DFT results

Ni1 Sn2 (space group Fm-3m) was studied in WC (remark: doubtful), where its N(E) within ~0.4 eV of E_F equals 0.379 states/eV per atom. Within mBEEF, a (110) film of Pd1 Sc1 (~9 Å thick) is found to have a work function of 2.77 eV. the Gd1 Pd1 Sb2 (101) surface (space group P4/nmm) (film thickness 8.0 Å) was studied in HSE06 hybrid DFT, where its N(E) within ~0.2 eV of E_F equals 0.360 states/eV per atom, its spin polarisation of the electronic states near the Fermi level equals 10.24 % and its largest atomic spin magnetic moment equals 7.139 μB. Within r2SCAN+D3(BJ), Se substituting for Te (site 4 of 4) in HfSnTe4 (space group Cmc21) (1 in 24) is found to have a lattice parameter along the a axis of 4.053 Å, a length of lattice vector b of 16.42 Å, a c-axis length of 11.42 Å, a mean distance between the dopant and its 3 nearest neighbours of 2.689 Å and a relative change in volume per atom of -0.388 %. the Bi2 Br2 Mg1 Mn1 S4 (110) surface (space group C2/m) (film thickness 11.1 Å) was studied in PBEsol+U (remark: not the ground state), where its electron affinity equals 4.11 eV. Within DFT (PBEsol), the Al1 Ga4 P1 Sb4 (11-20) surface (space group R3m) (film thickness 8.5 Å) is found to have a computed direct band gap of 0.945 eV. Within HSE06 hybrid DFT, the Ge1 La4 Sb1 (001) surface (space group P21/m) (film thickness 8.6 Å) is found to have a computed band gap of 0.00 eV. copper germanide (Cu3Ge) (space group P63/mmc) was studied in r2SCAN meta-GGA, where its formation energy per atom equals 0.02 eV/atom. Within r2SCAN+rVV10, the (11-20) surface of Hf4GaGeC2 (space group P-6m2) (8.2 Å film) is found to have a N(E) within ~0.2 eV of E_F of 0.583 states/eV per atom. Within vdW-DF2, the Mo1 Ni1 P1 (010) surface (space group Pnma) (film thickness 10.9 Å) is found to have a N(E) within ~0.2 eV of E_F of 0.631 states/eV per atom. lutetium niobate (LuNbO4) (space group C2/m) was studied in MACE-MPA-0 (machine-learned potential), where its average volume per atom equals 15.3 A^3/atom. Within MACE-MPA-0 (machine-learned potential), neutral I_{i} in Ag1 Cu2 I4 (space group P-42m) (28 atoms per supercell, pure elements as reference) is found to have a defect formation energy of 0.65 eV. Ta_{Zr} (next to 1 S and 5 Se) in Hf2 S3 Se5 Zr2 (space group Pm) (1 in every 4 substituted) was studied in r2SCAN+D3(BJ)-ATM, where its substitutional energy equals 2.15 eV. Within DFT (PBEsol), PbGe2Si5 (space group Fmm2) is found to have an average volume per atom of 22.7 A^3/atom. Within HSE06 hybrid DFT, S_{O} (3-fold site) in Li1 O2 Rb1 Zn1 (space group C2/m) (12.5% S doping) is found to have a lattice parameter along the a axis of 10.92 Å, a length of lattice vector b of 3.494 Å, a c-axis length of 8.887 Å, a mean distance between the dopant and its 3 nearest neighbours of 2.415 Å and a relative change in volume per atom of 9.953 %. Within HSE06 hybrid DFT, Sc2AgGa (space group Fm-3m) is found to have a N(E) within ~0.4 eV of E_F of 0.476 states/eV per atom. the As2 Hf1 Ni1 (100) surface (space group P4/nmm) (film thickness 7.6 Å) was studied in HSE06 hybrid DFT (remark: doubtful: it includes the strain energy of another functional's geometry), where its surface energy per unit area equals 1.45 J/m². Sb_{Cu} in Ca1 Cu2 O3 (space group Pmmn) (1 in every 16 substituted) was studied in r2SCAN meta-GGA, where its N(E) within ~0.4 eV of E_F equals 0.293 states/eV per atom. the Cl2 F4 Rb2 W1 (010) surface (space group C2/m) (film thickness 9.2 Å) was studied in DFT (PBEsol), where its N(E) within ~0.2 eV of E_F equals 1.206 states/eV per atom. Within PET-OMat-S (machine-learned potential), the Br2 Ca1 Cl1 Na1 (100) surface (space group Cmcm) (film thickness 8.2 Å) is found to have a surface energy per unit area of 0.30 J/m². Ba2Pt3Cu (space group R-3m) was studied in r2SCAN meta-GGA, where its compression modulus equals 98 GPa. Within r2SCAN meta-GGA, the tetragonal triuranium silicide (101) surface (film thickness 7.3 Å) is found to have a N(E) within ~0.2 eV of E_F of 2.469 states/eV per atom. the B1 Pd1 Pt2 (100) surface (space group Cmcm) (film thickness 5.1 Å) was studied in r2SCAN meta-GGA, where its N(E) within ~0.2 eV of E_F equals 0.446 states/eV per atom. Sn substituting for In in InGa4AlP6 (space group C2) (1 in 4) was studied in DFT-LDA, where its computed widest band gap in the vicinity of the Fermi level equals 1.347 eV and its computed energy separation between the highest filled and lowest empty states equals 0.000 eV.